PET-OMat-S (machine-learned potential) run on Pd2Au3Sn2 (C2/m) finished: formation energy = -0.26 eV atom⁻¹
HSE06 run on Ru3Ir (P63/mmc) (remark: doubtful: it includes the strain energy of another functional's geometry) finished: formation energy = -0.04 eV atom⁻¹